We ran RPBE//rev-vdW-DF2 on SiH2OCH3* on Si-terminated HfSi(210) (cell axes b < c < a) (remark: the same calculation in rev-vdW-DF2 missed its lab check) and found that its energy of formation from CH4(g), H2O(g), SiH4(g) and H2(g) is 0.15 eV. When the ligand transfer F* + B(CH3)3 → CH3* + BF(CH3)2, which hands CH3 to a top Si atom (originally bonded to 3 O and 1 F) on alpha-cristobalite SiO2 (101) surface bearing 4.9 F per square nanometre (1.63 nm² cell) is calculated with rev-vdW-DF2//r2SCAN+rVV10 (remark: r2SCAN+rVV10 missed its lab check on barriers), the ΔE‡ relative to the adsorbed state is 1.76 eV, the E_TS − E_separated reactants is 1.50 eV, the reverse barrier from the adsorbed products is 2.08 eV and the maximum energy climb along the path through desorption, from any state to a later one is 1.76 eV. When Cr incorporated on the Si sublattice (Cr(Si)) in sinoite (Si2N2O) (net spin 3 μB at charge -3 and 4 μB at charge -4) is calculated with HISS (remark: one charge is never the lowest (negative U); the same atoms are lower as another defect; the spin is unsure; an unsure charge correction; such values missed their lab check), the emission FWHM at 0 K for hole capture in charge state -4 is 0.58 eV. We ran r2SCAN on TiSi2 [#63] (C49 structure, axes a < c < b, in tension along [001], other stresses relaxed) (remark: past the first instability in r2SCAN) and found that its volume change at 15% tensile strain is 8.1 %, its volume change at 17.5% tensile strain is 9.4 %, its volume change at 20% tensile strain is 10.5 % and its volume change at 22.5% tensile strain is 11.3 %. When the gas-phase protolysis ScBr3 + CH3C(O)OH → Sc(CH3C(O)O)Br2 + HBr is calculated with ωB97M-V//ωB97X-D3(BJ) (remark: this method missed its lab check on activation energies; the saddle lies below the separated products), the activation enthalpy ΔH‡ at 298 K for the singlet pathway from isolated reactants is -75.1 kJ/mol. When B at a subsurface interstitial site of Al-terminated θ-CuAl2(001) (1.4 B atoms/nm², most stable site 2.15 to 5 Å deep) is calculated with rev-vdW-DF2, the maximum host-atom displacement Δr_max is 0.81 angstrom and the host-lattice strain energy is 0.90 eV. When the band of the skeletal bend at C bonded to three C and Ru (the higher in wavenumber of 2 such; one mode per cell) at the reacting site after the step Ru(dmbd)(CO)3 → Ru(dmbd)(CO)2* + CO (dmbd = 2,3-dimethylbutadiene) on hydroxylated α-Al2O3(0001) surface with 15.3 bridging OH groups per nm² (1.4 nm² cell) is calculated with rev-vdW-DF2 (remark: such values missed their lab check in r2SCAN+rVV10; the product may have lower forms), the band position (harmonic approximation) is 600 cm⁻¹. We ran r2SCAN on S migration by the interstitial mechanism in TiSi [Pnma] (at the highest saddle for diffusion along [010], S next to 2 Si and 3 Ti) and found that its q_Bader(S) is -1.53 e and its Bader atomic volume of sulfur is 17.3 Å3. We ran LAK on r2SCAN geometries on an O atom (bonded to 3 Ga; 3.02 Å from the defect) at interstitial H (charge +1; as a hydroxyl; nearest metals Ga at 2.5 Å, Ga at 2.5 Å, Ga at 2.8 Å, Ga at 2.9 Å and Ga at 3.2 Å) in Ga2O3 (amorphous) (remark: such values missed their lab check; a learned potential made the glass; includes a lasting rearrangement of the glass) and found that its C_Q(¹⁷O) is 5.59 MHz. We ran r2SCAN + harmonic transition-state theory on C diffusing interstitially in RuO2 [#136] (in the fastest direction, along [001], under 1 bar each of CH4 and H2, as if the solution stayed dilute and no compound formed) (remark: not checked against measurements; run without spin, though r2SCAN would give the crystal moments; one hop wasn't confirmed by a DFT saddle, so a barrier may be higher) and found that its log10 permeability in atoms/(m·s) at 100 °C is -34.9, its log10 permeability in atoms/(m·s) at 400 °C is -7.3 and its log10 permeability in atoms/(m·s) at 800 °C is 5.7. When the etch step *Ga + *OH + HF(g) + NH3(g) → *Ga-F + H2O(g) + NH3(g) (HF turning OH into H2O, with NH3 as the proton's relay) on (OH + H)/GaN(10-10) (1 OH per top Ga site, 1 H per top N site) (0.99 nm² cell) is calculated with rev-vdW-DF2//r2SCAN+rVV10 (remark: not checked against measurements; a higher saddle may lie on the way; the saddle covers only a later part of the step), the E_act (measured from the beginning of the reaction pathway) is 0.37 eV, the energy of the transition state with respect to the infinitely separated reactants is -1.11 eV and the overall activation barrier including desorption (largest uphill energy difference from any state to a later one) is 1.25 eV. We ran r2SCAN+rVV10 on rev-vdW-DF2 geometries on an ordered monolayer of the phosphonic acid C12H24F3O3P (R-PO(OH)2 → RPO3H* + H*, R = 12,12,12-trifluorododecyl, H* on a surface anion) on uncoated rutile-phase TiO2(110) (2.61 molecules per nm², 1 per cell) (remark: not checked against measurements; sensitive to the slab's thickness) and found that its ΔE_rxn per molecule (vs uncoated surface + gas, negative if favourable) is -3.87 eV. We ran rev-vdW-DF2 on the reaction Ir(C2H4)2(acac)* → Ir(C2H4)(acac)* + C2H4* on Ir(111) precovered with 7.4 Si per nm² (1.61 nm² cell, acac: acetylacetonate) (remark: this method missed its lab check on clean surfaces' barriers; the surface itself rearranges; the clean surface's value is doubtful; it binds differently on the clean surface) and found that its change in apparent activation energy relative to the clean surface, both measured from the gas phase is -0.01 eV. We ran HISS on Au incorporated on the In sublattice (Au(In)) in bixbyite In2O3 [#206] (on the In site with 6 O neighbours at a mean 2.18 Å, net spin 0 μB at charge +2 and 1 μB at charge +1) (remark: one charge is never the lowest (negative U); the carrier changes its orbital on the way; the host also self-traps holes; such barriers missed their lab check, and real ones can be far lower) and found that its E_b,p (classical, CC diagram, q = +1 before capture) is 0.02 eV and its ΔE_b for h⁺ capture (Marcus), initial charge state +1 is 0.02 eV. When a Ga atom (bonded to 5 O at 1.86 to 2.00 Å) in amorphous InGaZnO_x (In/Ga/Zn molar ratio 1/4/1) (defect-free, quenched sample 3) is calculated with LAK on r2SCAN geometries (remark: such values missed their lab check; a learned potential made the glass), the ⁷¹Ga NMR quadrupolar coupling parameter C_Q is 10.8 MHz. When an N atom (bonded to H and 2 Si, and to Ge of the surface) of intact adsorbed SiMe3(NHSiMe3) on p(2×2) asymmetric-dimer reconstruction of clean Ge(100) (coverage 0.78 per nm²) is calculated with HSE06 ΔSCF on r2SCAN+rVV10 geometries (remark: not checked against measurements), the N 1s core-level binding energy shift relative to N bonded to H and 2 Si in SiMe3(NHSiMe3) vapor is 0.67 eV.